Calculated properties

gas-phase reaction [ZnEt2]2 → 2 ZnEt2 by PBE0-D3(BJ) (remark: not checked against measurements; the dimer is a loose pair) -> heat of dissociation at 298 K 23.9 kJ mol⁻¹, entropy of reaction at 298 K and 1 bar 178 J/(mol K)